Calculated properties

HSE06 run on orthorhombic CaTeO4 (Pbcn, no. 60) finished: computed bandgap = 4.36 eV
r2SCAN+U run on rhombohedral MgMo2O7 (R-3m, no. 166) finished: computed bandgap = 4.05 eV